formula	symmetry	system	functional	calculated Eg [eV]
kyawthuite (BiSbO4)	#15	strained +2.4% in shear between [010] and [001]	HSE06@PBE	4.15